{"formula": "Si", "case": "Mn at a substitutional site (Mn_Si), neutral charge state, spin moment 3 μB, defect density 1×10²⁰ cm⁻³", "xc": "r²SCAN + T-matrix and Boltzmann transport", "remark": "this method missed its lab check; leaves out scattering by the defect's spin or reorientation; rough, as its electronic state depends on the k-points; sensitive to a small gap between the defect's levels", "drop in κ_lat at room temperature [%]": 76, "1/κ_defective − 1/κ_pristine at room temperature [m K/kW]": 20}
{"formula": "MoCp(CO)2(NO) adsorbed on Mo(110) precovered with 1.1 (Cp) per nm²", "case": "1.75 nm² of surface per periodic cell", "xc": "optB88-vdW//rev-vdW-DF2", "remark": "the same calculation in rev-vdW-DF2 missed its lab check on clean surfaces; it may split as it lands", "adsorbate binding energy (negative = attractive) [eV]": -6.07}
{"formula": "Al/Ru(0001) (single adatom)", "case": "no chemical reaction with the support", "xc": "r²SCAN+rVV10", "remark": "this method missed its lab check", "adatom adsorption energy vs. free atom, sign chosen so that positive means bound [eV]": 4.50}
{"formula": "bare C54-TiSi2(001)", "case": "C atom (bonded to 2 H, C and Ga; one of 2 alike) of intact adsorbed GaEt3, coverage 0.64 per nm²", "xc": "r²SCAN+rVV10", "remark": "the thin slab distorts; the surface is metastable, as it has a lower form; at best metastable, as a reacted form is lower", "minimum C–H bond length [angstrom]": 1.09, "maximum bond distance r_max(C–H) [angstrom]": 1.10, "r(C-C) [angstrom]": 1.53, "interatomic distance between bonded C and Ga atoms [angstrom]": 2.01, "height relative to the topmost heavy atom of the surface before adsorption [angstrom]": 3.2}
{"formula": "gaseous Fe(O2CH)2⁻", "case": "quartet, rearranged, anion of: bis(formato)iron", "xc": "ωB97X-D3(BJ)", "Hirshfeld partial charge on iron [e]": 0.11, "spin population (Hirshfeld) of the iron atom": 2.91}
{"formula": "OH-terminated amorphous Al2O3 (7.2 OH nm⁻²)", "case": "reaction Mo(CO)6 → Mo(CO)5* + CO at a full inhibitor layer of methanethiol (bound by MeSH + OH* → CH3S* + H2O; 4.5 per nm²), 1.11 nm² surface unit cell, gas-phase pressure of 10 Pa", "xc": "transition-state theory on optB88-vdW//r²SCAN+rVV10", "remark": "not checked against measurements; from a constrained structure, not a true saddle; one patch of a glass that a learned potential made; the slab has a lower form; with estimated vibrations", "decadic logarithm of the rate coefficient in s⁻¹ for reaction out of the adsorbed state at 250 °C": -13.1}
{"formula": "aqueous conversion of [CeF(H2O)7]²⁺ (distorted dodecahedral, doublet) to [CeF(H2O)8]²⁺ (tricapped trigonal prismatic, doublet)", "case": "balanced with H2O(l)", "xc": "PBE0-D3(BJ)/SMD//B3LYP-D4 with no outer waters", "remark": "not checked against measurements", "ΔG°(25 °C) [kJ mol⁻¹]": 9.6}
{"formula": "ligand-exchange pathway from MoO2F2 + AlH3 to MoH(O)2F + AlH2F in the gas phase", "xc": "PBE0-D3(BJ)//ωB97X-D3(BJ)", "remark": "not checked against measurements", "reaction enthalpy ΔHr (298 K) [kJ mol⁻¹]": -57.9}